{"compound": "InGaO2", "space_group": "R32", "method": "r2SCAN+rVV10", "E_form [eV per atom]": -1.56}
{"compound": "Sr-Mg-Au compound SrMgAu5", "space_group": "#119", "method": "r²SCAN", "E_form [eV per atom]": -0.58}
{"compound": "Fe4CoGa2", "space_group": "R-3m", "method": "r²SCAN", "E_form [eV per atom]": -0.10}
{"compound": "Sc-Au-Al compound ScAuAl2", "space_group": "#63", "method": "r2SCAN+rVV10", "E_form [eV per atom]": -0.66}
{"compound": "Tm-Cu-Ga compound TmCuGa", "space_group": "#62", "method": "r²SCAN", "E_form [eV per atom]": -0.60}
{"compound": "SrZrO3 (strontium zirconium oxide)", "space_group": "#63", "method": "HSE", "E_form [eV per atom]": -3.41, "measured": "SrZrO3 (Pnma): formation enthalpy = -3.6634 eV/atom (298 K)"}
{"compound": "Ta4N5 (tantalum nitride)", "space_group": "#87", "method": "r²SCAN", "E_form [eV per atom]": -1.27}
{"compound": "Cu2HgSnSeS3", "space_group": "#8", "method": "r²SCAN", "E_form [eV per atom]": -0.37}
{"compound": "Ti-Nb-Fe compound TiNbFe4", "space_group": "#164", "method": "GGA-PBEsol", "E_form [eV per atom]": -0.25}
{"compound": "Hf3SnO8 (hafnium tin oxide)", "space_group": "#1", "method": "r²SCAN", "E_form [eV per atom]": -3.29}
{"compound": "Ag-Al compound Ag5Al", "space_group": "#12", "method": "r²SCAN", "E_form [eV per atom]": -0.03}
{"compound": "MgHg2Cd2Te5 (magnesium mercury cadmium telluride)", "space_group": "#119", "method": "r2SCANh", "E_form [eV per atom]": -0.56}
{"compound": "Cu-Ga compound Cu7Ga", "space_group": "#225", "method": "r²SCAN", "E_form [eV per atom]": -0.05}
{"compound": "BaSb2O6", "space_group": "#162", "method": "r²SCAN", "E_form [eV per atom]": -2.08}
{"compound": "LaGaTe2 (lanthanum gallium telluride)", "space_group": "#11", "method": "r2SCANh", "E_form [eV per atom]": -1.30}
{"compound": "ilmenite-type CuVO3", "space_group": "#148", "method": "r²SCAN", "E_form [eV per atom]": -1.92}
{"compound": "CdSnO3 (cadmium tin oxide)", "space_group": "#62", "method": "r²SCAN", "E_form [eV per atom]": -1.64}
{"compound": "SrCa4O5 (strontium calcium oxide)", "space_group": "#12", "method": "r2SCAN+rVV10", "E_form [eV per atom]": -3.22}
{"compound": "Ti-Ta-W compound TiTa4W3", "space_group": "#47", "method": "r²SCAN", "E_form [eV per atom]": -0.06}
{"compound": "Y-Pd compound Y3Pd2", "space_group": "#148", "method": "r2SCAN+rVV10", "E_form [eV per atom]": -0.72}
{"compound": "calcium ferrite-type SrIn2O4", "method": "r2SCAN+rVV10", "E_form [eV per atom]": -2.31}
{"compound": "Sc2(CN2)3", "space_group": "#167", "method": "r2SCAN+rVV10", "E_form [eV per atom]": -0.89}
{"compound": "AgSbSO2F6", "space_group": "#14", "method": "r²SCAN", "E_form [eV per atom]": -1.91}
{"compound": "Ba3Zr2O7", "space_group": "I4/mmm", "method": "SCAN", "E_form [eV per atom]": -3.51}